Computed values

According to r2SCAN+rVV10 with HSE06 band edges, a film of CdAs2(100) on InBO3(10-14) has a valence band offset (CdAs2 relative to InBO3) of 3.42 eV and a conduction band offset (CdAs2 relative to InBO3) of -0.43 eV.
At the r2SCAN with HSE06 band edges level, a Rh2Si/AlAs(001) Schottky contact (remark: this method failed a lab check: a barrier's change between two contacts on one III–V crystal; this method failed a lab check: a barrier's change between two nitrides or other such compounds on Si or Ge) shows a barrier height ΦBn of 0.90 eV and a barrier height ΦBp of 1.09 eV.
At the r2SCAN+rVV10 level, the Pd(111)/Ta-terminated TaN(10−11) (tungsten carbide type) interface shows an interface distance d_int of 2.21 Å.
At the r2SCAN+rVV10 with HSE06 band edges level, the Zn(0001)/Li-terminated γ-LiAlO2-structured LiAlO2(101) interface shows a barrier height ΦBn of 2.40 eV.
According to r2SCAN with HSE06 band edges, an YPt3/GaN(0001) Schottky contact (remark: this method failed its lab check) has a barrier height ΦBn of 1.32 eV and a barrier height ΦBp of 1.84 eV.
According to r2SCAN+rVV10 with HSE06 band edges, a film of WS2(0001) on RbDyS2(0001) (remark: 4f levels left out) has a valence band offset (WS2 relative to RbDyS2) of -0.65 eV and a conduction band offset (WS2 relative to RbDyS2) of -2.28 eV.
According to r2SCAN+rVV10 with HSE06 band edges, the Mg(0001)/hexagonal MoS2(0001) contact (remark: this method failed a lab check: a barrier's change between two metals on one substrate) has a barrier height ΦBn of 0.49 eV and a barrier height ΦBp of 0.96 eV.
At the r2SCAN+rVV10 with HSE06 band edges level, the TiAl(101)/rutile-structured SnO2(101) interface (remark: the interface didn't stay intact) shows a barrier height ΦBn of 0.04 eV.
At the r2SCAN+rVV10 with HSE06 band edges level, the Nb(110)/fluorite-structured CeO2(111) interface shows a barrier height ΦBn of 0.67 eV.
According to DFT (r2SCAN), the interface between largely disordered Zn3Ca and Al2O3, with 7 O/nm² at the interface (remark: a learned potential made the glass; this method failed its lab check) has an effective work function of the metal on the dielectric of 3.713 eV.
According to r2SCAN+rVV10 with HSE06 band edges, P42/mnm TiO2(100) on R-3m LiCoO2(0001) has a valence band offset (TiO2 relative to LiCoO2) of -1.39 eV and a conduction band offset (TiO2 relative to LiCoO2) of -2.27 eV.
At the DFT (r2SCAN) level, a TaC/AlGaN2(0001) Schottky contact shows an interface energy E_int of -0.28 J m-2.
According to r2SCAN with HSE06 band edges, an Ir/AlN(10-10) Schottky contact (remark: this method failed its lab check) has a barrier height ΦBn of 3.31 eV and a barrier height ΦBp of 2.30 eV.
At the r2SCAN+rVV10 with HSE06 band edges level, monolayer arsenene on TiS2 (remark: this method failed a lab check: a barrier's change between two contacts, against spectra) shows a barrier height ΦBn of 1.964 eV and a barrier height ΦBp of 0.141 eV.
At the r2SCAN with HSE06 band edges level, Mo3Si on InAs(001) (remark: this method failed a lab check: a barrier's change between two contacts on one III–V crystal; this method failed a lab check: a barrier's change between two nitrides or other such compounds on Si or Ge) shows a barrier height ΦBn of -0.36 eV and a barrier height ΦBp of 0.61 eV.
At the r2SCAN+rVV10 level, P(010) with a ScGe2(010) overlayer shows a minimum distance across the interface d_min of 2.66 Å and an interface dipole (ID) of -1.52 eV.
At the DFT (r2SCAN) level, a Ca/O-terminated diamond(111) Schottky contact shows an interface energy E_int of -5.16 J m-2.
At the DFT (r2SCAN) level, largely disordered TiZn on amorphous HfO2 with 4.5 O/nm² between them (remark: a learned potential made the glass; this method failed its lab check) shows an effective work function of the metal on the dielectric of 3.836 eV.
At the r2SCAN+rVV10 level, LaCuO2(01-12) with an AlGaN2(110) [wurtzite (10-10)] overlayer shows a work of separation per unit area of 1.63 J m-2, a minimum distance across the interface d_min of 1.77 Å and an interface dipole (ID) of 1.13 eV.
According to r2SCAN+rVV10, the Sn(100)/thortveitite-structured Sc2Si2O7(111) interface (remark: this method failed a lab check: a work of adhesion's change between two substrates) has an interface separation energy of 0.41 J m-2, a work of adhesion Wad (at most 2γ_metal) of 0.41 J m-2 and a Young contact angle θY of 108 degrees.
At the r2SCAN with hybrid band edges level, the Hf0.6Sc0.4O1.54N0.17/GaN insulator-semiconductor interface (remark: a learned potential made the glass) shows a valence band discontinuity (hole barrier) of 0.43 eV.
At the DFT (r2SCAN) level, a Ta2Si/H-terminated diamond(100) Schottky contact shows an interface energy E_int of 3.05 J m-2.
According to r2SCAN+rVV10, a bilayer with Mo0.25W0.75S2 on top of MoSi2N4 has a binding energy Eb of 20.32 meV/Å^2, a vertical distance between the layers of 3.326 Å and an interfacial dipole shift of 0.114 eV.
According to r2SCAN with HSE06 band edges, a ScSi/Si(111) Schottky contact, with segregated P (remark: this method failed its lab check) has a barrier height ΦBn of 0.38 eV and a barrier height ΦBp of 0.74 eV.
At the r2SCAN+rVV10 with HSE06 band edges level, a film of Cu2CdSiTe4(110) on As2Te3(201) shows a valence band offset (Cu2CdSiTe4 relative to As2Te3) of 0.04 eV and a conduction band offset (Cu2CdSiTe4 relative to As2Te3) of 0.51 eV.
According to r2SCAN with HSE06 band edges, the interface between crystalline Pt3Au and HfSiO4 (remark: a learned potential made the glass; doubtful) has a barrier height ΦBp of 3.257 eV.
At the HSE06 with r2SCAN's spin-orbit shift level, a bilayer with ZrNBr on top of PtSSe shows a calculated band gap of PtSSe of 2.111 eV and a calculated band gap of ZrNBr of 2.579 eV.
According to r2SCAN+rVV10 with HSE06 band edges, the Al(111)/orthorhombic perovskite-structured LaGaO3(120) interface has a barrier height ΦBn of 2.15 eV.
At the r2SCAN+rVV10 with HSE06 band edges level, the Ir(111)/Zn2PN3(100) contact (remark: this method failed a lab check: a barrier's change between two metals on one substrate) shows a barrier height ΦBn of 2.32 eV and a barrier height ΦBp of 1.90 eV.
According to r2SCAN+rVV10, HfN(100) with a tetragonal ZrO2(001) (distorted by relaxation) overlayer (remark: this method missed its lab check) has a film material's bulk static relative permittivity normal to the interface of 18.1 and an optical permittivity ε_opt of the film material (bulk crystal, along the film normal) of 4.73.
According to hybrid DFT (HSE06), a film of CuCl(110) on Ga2AsP(112) [zincblende (110)], coincidence cell 2 (remark: not checked against measurements) has a valence band offset (CuCl relative to Ga2AsP) of -0.31 eV and a conduction band offset (CuCl relative to Ga2AsP) of 0.28 eV.
According to r2SCAN+rVV10 with HSE06 band edges, the monoclinic MoO2(10-1)/MgH2(100) contact (remark: this method failed a lab check: a barrier's change between two metals on one substrate) has a barrier height ΦBn of 2.54 eV and a barrier height ΦBp of 2.34 eV.